Computed values

Within RPBE on r2SCAN geometries, diffusion of interstitial Rh in Nb$_2$N (P$\bar{3}$1m, trigonal) (remark: not checked against measurements; a lower, disordered structure isn't counted) is found to have a migration barrier within the (001) plane of 0.67 eV, a migration barrier in all three dimensions of 1.69 eV and a formation energy of the highest transition state for Rh migration, referenced to bulk Rh of 5.81 eV.

Within HISS, Ga-on-Al substitution close to the Al$_2$O$_3$/Al$_{0.25}$Ga$_{0.75}$N(0001) heterointerface (interface 1, Al$_{0.25}$Ga$_{0.75}$N (0001) (Ga face)/amorphous Al$_2$O$_3$, d = 2.2 Å into the Al$_2$O$_3$, site bonded to 5 O atoms) (remark: one site in one model; shallow levels aren't counted) is found to have a charge state with the lowest formation energy at every Fermi level in the Al$_{0.25}$Ga$_{0.75}$N gap of 0.00 e.

Within rev-vdW-DF2, an ordered monolayer of the carboxylic acid C7HF5O2 (R-COOH → RCOO* + ½ H2, R = pentafluorophenyl) on bare Co(0001) (2.72 molecules per nm², 1 per cell) (remark: this kind of calculation missed its lab check; such tilts were far too large) is found to have a chain tilt θ$_t$ away from the perpendicular to the surface of 3 degrees.

Within HSE06-D3(BJ)//r2SCAN+rVV10, the etch step (*N)2(*NH)SiF + CF4(g) → (*N)2SiF2 + *NH(CF3) (CF4 breaking the Si-N back bond (to *NH)) on β-Si3N4(0001) with 6.0 F and 6.0 NH per nm² (1.50 nm² cell) (remark: r2SCAN+rVV10 missed its lab check on barriers; a structure isn't fully relaxed) is found to have an E$_{act}$ (adsorbed reactants → TS) of 4.96 eV, a TS energy relative to isolated reactants of 4.79 eV, an activation energy E$_a$ of the reverse reaction from an intermediate of 1.86 eV and an overall reaction barrier, taken as the greatest climb from any state to one after it of 4.96 eV.

Within DFT-LDA, tetragonal Hf$_{0.75}$Zr$_{0.25}$O$_2$:Ti (P42/nmc, Ti at 3.12% of cations) (stress-free, Hf$_{23}$Zr$_8$TiO$_{64}$ SQS supercell, one configuration) (remark: not checked against measurements) is found to have a pseudocubic short-axis length of 5.006 Å, a median of the three pseudocubic lattice parameters of 5.007 Å and a longest pseudocubic lattice constant of 5.101 Å.

Within DD-r2SCAN, a $\mathrm{Mg_{In}}$-$\mathrm{V_{In}}$ pair in bixbyite In$_2$O$_3$ (Ia$\bar{3}$, cubic) (at In sites with 6 O neighbors (average 2.18 Å) and 6 O neighbors (average 2.19 Å), spin moment 2 μB in the 0 charge state and 1 μB in the -1 charge state) is found to have a (0/-1) defect level above the top of the valence band of 2.04 eV and a (0/-1) defect level below the bottom of the conduction band of 1.48 eV.

The reaction O-H* + ZnEt2 → O-ZnEt* + C2H6 (first ligand exchange) on hydroxylated monoclinic ZrO$_2$($\bar{1}$11) surface bearing 4.5 bridging OH per nm² (1.33 nm² supercell) was studied in RPBE//r2SCAN+rVV10 (remark: not checked against measurements; includes a rearrangement of the surface), where its reactant E$_{ad}$ (negative for exothermic adsorption) equals 0.30 eV.

Within DD-PBE0 on HSE06 geometries, a $\mathrm{C_{N}}$-$\mathrm{Sc_{Al}}$ pair in AlN (charge 0, spin 1/2, about C3v symmetry, nucleus: Al with 4 N at 1.90 to 1.91 Å, 2.84 Å from the atom with the most spin) is found to have a ²⁷Al quadrupolar coupling constant of 2.77 MHz and a site spin magnetisation (Voronoi-cell integration) of 0.002 electrons.

Bi migration by the vacancy mechanism in CuAl2 (I4/mcm) (on Al's site, paired with a vacancy of Al, rich limits set by the pure elements or spontaneous vacancies, ignoring other compounds) was studied in PBEsol on r2SCAN geometries (remark: the same calculation in r2SCAN missed its lab check; an upper bound; diffusion in real samples may be far faster), where its E$_a$ for diffusion, equilibrium c$_v$, Cu-rich equals 1.68 eV and its E$_a$ for diffusion, equilibrium c$_v$, Al-rich equals 1.95 eV.

$\mathrm{Co_{i}}$ in 4H-SiC (P6$_3$mc, hexagonal) (4H stacking, defect charge +1, 2 unpaired spins) was studied in HSE, where its cobalt–carbon distance for the 3 closest carbon neighbors equals 2.11 Å, its Co–C bond-stretching force constant (3 nearest C neighbours) equals 7.0 eV/Å², its cobalt–silicon distance for the 3 closest silicon neighbors equals 2.11 Å, its Co–Si bond-stretching force constant (3 nearest Si neighbours) equals 11.8 eV/Å², its Co–C distance (4th to 6th nearest C atoms) equals 2.29 Å and its bond-stretching force constant k between Co and its 4th through 6th closest C atoms equals 1.9 eV/Å².

Within r2SCAN molecular dynamics, the Se PKA in WSe$_2$ (2H polytype, bonded to 3 W, 150-atom supercell at 0 K, r2SCAN+rVV10 lattice, recoil along [-1 0.24 0.76 0.03], 38° off a bond direction, passing 1.0 Å from the Se atom 3.1 Å ahead) (remark: not checked against measurements; from the kinematics of one head-on collision with a free atom) is found to have a minimum incident Xe ion energy to transfer the threshold displacement energy (any surviving defect) of 27.7 eV and a minimum incident electron energy to transfer the threshold displacement energy (any surviving defect) of 592 keV.

Within HSE06 on r2SCAN geometries, a Zn atom (bonded to 4 O at 1.95 to 2.03 Å) (the higher in coupling of 2 such) in amorphous In-Zn oxide (In:Zn = 1:2) (defect-free, quenched sample 6) (remark: such values missed their lab check; a learned potential made the glass) is found to have a nuclear quadrupole coupling constant C_Q of ⁶⁷Zn of 15.9 MHz.

The band of the antisymmetric Si-C stretch of CH3 bonded to Si (mixed with the rock of CH3 bonded to Si; one mode per cell) at the reacting site after the step O-H* + SiMe3(NMe2) → O-SiMe3* + HNMe2 on α-cristobalite SiO$_2$(101) with a single-silanol density of 4.9 nm⁻² (cell area 1.6 nm²) was studied in rev-vdW-DF2 (remark: such values missed their lab check in r2SCAN+rVV10; the product may have lower forms; less sure, as it couples to atoms that were held), where its harmonic frequency equals 676 cm-1.

Within ωB97M-V/SMD//B3LYP-D4, the aqueous cleavage of the Si-O bond of SiF3-OSi(OSiH3)3 (a cluster model of SiO2) by water (helped by H3PO4) (3 further explicit waters, etchant at 1 mol/L, associative path) (remark: this method missed its lab check; no saddle was found, so a constrained structure stands in for it) is found to have a ΔE$_{elec}$ of TS1 (Si-O formation) vs. separated reactants of -39.8 kJ mol⁻¹.

Hf$_{0.5}$Zr$_{0.5}$O$_2$ (polar orthorhombic Pca2₁) doped with Lu on 6.25% of the cation sublattice and charge-balanced by vacancies on 1.56% of O sites (in-plane lattice fixed to the polar phase's (111) plane at -2% biaxial strain, most stable orientation of this phase, one Hf$_{15}$Zr$_{15}$Lu$_2$O$_{63}$ special quasirandom structure) was studied in DFT-LDA (remark: not checked against measurements), where its pseudocubic short-axis length equals 4.981 Å, its median of the three pseudocubic lattice parameters equals 5.009 Å and its longest pseudocubic lattice constant equals 5.153 Å.

$\mathrm{Au_{Mg}}$ in ordered Mg$_{0.75}$Cd$_{0.25}$Te (P$\bar{4}$3m, cubic) (alloy with an ordered atomic arrangement) was studied in DD-RSH-CAM (remark: this method missed its lab check on levels), where its zero-phonon line (ZPL) for electron capture at q = 0 equals 2.35 eV, its structural relaxation energy after a defect of charge 0 captures an electron equals 0.26 eV, its mean energy of the phonons coupled to electron capture by a center of charge 0 equals 20 meV, its HR factor S, lower limit (e⁻ capture, charge state 0) equals 12.7, its classical energy barrier to non-radiative electron capture by the defect in charge state 0 equals 4.20 eV and its emission maximum assuming radiative electron capture by a center of charge 0 equals 2.09 eV.

Within r²SCAN, a $\mathrm{Ca_{Y}}$-$\mathrm{Zr_{Y}}$ pair in C-type Y$_2$O$_3$ (charge 0, on the Y site with 6 O at 2.28 Å and the Y site with 6 O at 2.25 to 2.33 Å, atom: Ca with 6 O at 2.35 to 2.46 Å, part of the defect) is found to have a ground-state Bader charge of Ca of 1.57 e.

hydrogen interstitial in melt-quenched amorphous InGaZnO$_4$ (270 K/ps) (structure 3, 168 atoms per cell, E$_F$ = E$_C$, μ = ½E(H$_2$)) was studied in DD-PBE0 (remark: a learned potential made the glass; the activation energy is too high, to judge by measurements), where its sum of the lowest formation energy and the long-range migration barrier, charge +1 equals 0.66 eV.

Randomly placed Pt atoms on Ru sites in RuAl (Pm-3m) (11.8 per 100 lattice sites, or 24% of the Ru sites) was studied in GGA-PBEsol, where its smallest nearest-neighbour separation between platinum atoms equals 2.94 Å, its minimum Pt–Ru nearest-neighbor distance equals 2.92 Å, its minimum Pt–Al nearest-neighbor distance equals 2.55 Å, its smallest nearest-neighbour separation between ruthenium atoms equals 2.94 Å, its minimum Ru–Al nearest-neighbor distance equals 2.50 Å and its smallest nearest-neighbour separation between aluminum atoms equals 2.79 Å.

Within rev-vdW-DF2, solid Ce(C13H23)3 (C13H23 has SMILES C=C(C=C([CH2-])C(C)(C)C)C(C)(C)C) (crystal of discrete molecules packed in P$\bar{1}$, 2 f.u. in the primitive cell) is found to have a d$_{avg}$(Ce–C) of 2.882 Å, a shortest intermolecular hydrogen–hydrogen contact distance of 2.20 Å, a smallest intermolecular C–H separation of 2.82 Å and a shortest intermolecular carbon–carbon contact distance of 3.63 Å.

Within RPBE//rev-vdW-DF2, the reaction Ni(Me-amd)2* → Ni(Me-amd)* + Me-amd* on Al/Ni-terminated NiAl(110) precovered with 12.2 Al per nm² (1.64 nm² cell, Me-amd: N,N'-dimethylacetamidinate) (remark: the surface itself rearranges; an adsorbed state may be short-lived; the barrier may be far too high, as the top wasn't joined to the reactant; no saddle, as the path falls straight to the products; further bonds break past the saddle) is found to have a maximum energy along the proposed reaction path, relative to the adsorbed reactant of 1.17 eV.

decomposition of adsorbed NH$_2$NH to adsorbed NH$_2$ and adsorbed NH on the Ni(111) surface was studied in r2SCAN+rVV10//rev-vdW-DF2 (remark: the same calculation in rev-vdW-DF2 missed its lab check), where its activation barrier relative to the adsorbed reactant equals 0.78 eV.

rutile TiO2 with 1 La for Ti and 1 P for Ti in 16 formula units (lowest arrangement found, stress-free, space group P1, the ideal rutile cell's axes a ≤ b, single domain at 0 K and fixed strain) was studied in r2SCAN+rVV10 with PBEsol's Born charges and ε∞ (remark: this method missed its lab check; the rutile cell is partly reconstructed; the rutile cell can't hold a distortion that may lower it; the cell is polar, so this may be a frozen ferroelectric's response; undoped rutile TiO2 comes out much too soft), where its isotropic average of the static dielectric tensor equals 79.7, its static κ along the a axis equals 66.0, its static permittivity in the b direction equals 74.2 and its static k value in the c direction equals 98.8.

Within r²SCAN, cation-codoped polar orthorhombic HfO$_2$ containing Sr (6.25% of cation sites) and Mo (6.25% of cation sites) (stress-free, Hf$_{28}$Sr$_2$Mo$_2$O$_{64}$ SQS supercell, one configuration) (remark: not checked against measurements) is found to have a lattice constant a of 5.276 Å, a unit-cell parameter b of 5.065 Å and a c-axis lattice constant of 5.094 Å.

The reaction O-Hf(NEtMe)3* + H2O → O-Hf(NEtMe)2(OH)* + HNEtMe (co-reactant's ligand exchange; following O-H* + Hf(NEtMe)4 → O-Hf(NEtMe)3* + HNEtMe; the grafted Hf is bonded to two O and one OH of the surface) on OH-terminated amorphous HfO$_2$ (6.7 OH/nm²) (1.19 nm² surface cell) was studied in r2SCAN+rVV10 (remark: one patch of a glass that a learned potential made; the reference surface relaxed to a lower form), where its zero-point correction to E$_{ads}$ before reaction equals 0.10 eV and its zero-point correction to ΔE$_{rxn}$, from the separated reactants to the separated products equals 0.11 eV.

Within GGA-PBEsol, AlTi (P4/mmm, tetragonal) (L1₀, uniaxial compressive stress along [110], all other stress components zero) is found to have a true stress in compression at 12% strain of 28.0 GPa.

A Cl atom (in Cl3Hf; bonded to Hf; one of 2 alike) of reacted HfCl4 (split into Cl3Hf (on O and W) and Cl (on W)) on W(110)-(2×1) with 0.5 ML of O in threefold hollow sites (adsorbed at a surface density of 0.88 × 10¹⁴ per cm²) was studied in RPBE ΔSCF on r2SCAN+rVV10 geometries (remark: its lab check passed, but had no case like this; other products may be lower), where its Cl 2p3/2 core-level binding energy (CLBE, Fermi-level reference, aligned to one measured peak) equals 198.70 eV.

Dissolved Li in Ta2C (P-3m1) (rich limits set by the pure elements or spontaneous vacancies, ignoring other compounds) was studied in r²SCAN (remark: not checked against measurements), where its equilibrium activation energy for diffusion by the interstitial mechanism, relative to its most stable site (Ta-rich limit) equals 3.35 eV and its equilibrium activation energy for diffusion by the interstitial mechanism, relative to its most stable site (C-rich limit) equals 4.45 eV.

Within rev-vdW-DF2, cyclo[C(CH$_2$CH$_3$)CH$_2$CH$_2$CHCH](ads) on Ir(100) is found to have a Bader charge on the adsorbate (net) of -0.11 e, a work-function difference between the surface with and without the adsorbate, one adsorbate per 1.19 nm² of -0.98 eV and a harmonic ν$_{max}$ of the adsorbate of 3006 cm-1.

N$_2$H$_4$ adsorbed on the bare (0001) facet of Ti (associative (non-dissociative) adsorption at 0.84 nm⁻²) was studied in r2SCAN+rVV10 (remark: the slab's magnetism is unchecked; the slab's magnetism is probably much exaggerated; at best metastable, as a reacted form is lower in r2SCAN+rVV10), where its ΔWF on adsorption equals -0.98 eV and its magnitude of the net Hirshfeld spin moment on the adsorbate equals 0.32 μB.

Within r2SCAN with a full core hole, the mean spectrum of 64 random O atoms in amorphous Ga-Zn oxide (Ga:Zn = 2:1) (defect-free, 1 eV broadening, energy scale calibrated to ZnO's measured peak) (remark: such values missed their lab check; a learned potential made the glass) is found to have an O K-edge XANES onset energy at σ = 0.25 Mb of 532.66 eV, an O K-edge absorption centroid position in the 528–548 eV window of 538.77 eV and an O K-edge absorption peak energy (single peak) of 534.8 eV.

Randomly distributed substitutional S on Al sites in Al (Fm$\bar{3}$m, cubic) (5.8 defects per 100 lattice sites) was studied in GGA-PBEsol (remark: many defects may have changed form on relaxing), where its RMS atomic displacement from lattice sites equals 0.25 Å and its largest principal strain against the perfect crystal at equal volume, in any cell, uncertain by up to 2 points equals 1.2 %.